* Ti5Si3 in P63/mcm, F trapped at a vacancy of Si, F next to 3 Ti: r²SCAN ħω_min of the three F normal modes (frozen host) 29 meV, second-lowest of the three local vibrational mode energies of F (host atoms fixed) 32 meV, highest vibrational mode energy ħω of F (host atoms fixed) 34 meV
* VN in P-6m2, F migration by the interstitial mechanism, on the way F takes a site of N and pushes that atom out, at the highest saddle for diffusion in three dimensions, F next to 3 V and 2 N, host N displaced off the lattice sites: r²SCAN lower vibrational energy ħω of F perpendicular to the migration path (host atoms fixed) 61 meV, higher F vibrational frequency ħω normal to the jump path in a rigid host lattice 95 meV
* Ta$_4$N$_3$ in I4/mmm, F$_{i}$ diffusion, via kick-out of N by F, at the rate-limiting saddle point for 3D diffusion, F coordinated by 3 Ta and 3 N, host N off-lattice: r²SCAN lower vibrational energy ħω of F perpendicular to the migration path (host atoms fixed) 53 meV, higher F vibrational frequency ħω normal to the jump path in a rigid host lattice 76 meV
* V$_2$N in P-31m, F$_{i}$ diffusion, highest TS for 2D diffusion in the (001) plane, F coordination: 6 V + 2 N: r²SCAN lower vibrational energy ħω of F perpendicular to the migration path (host atoms fixed) 39 meV, higher F vibrational frequency ħω normal to the jump path in a rigid host lattice 61 meV
* NbB2 in P6/mmm, F trapped at a vacancy of B, F next to 1 B: r²SCAN (remark: the real crystal is probably full of vacancies, unlike this ideal one) ħω_min of the three F normal modes (frozen host) 34 meV, second-lowest of the three local vibrational mode energies of F (host atoms fixed) 46 meV, highest vibrational mode energy ħω of F (host atoms fixed) 68 meV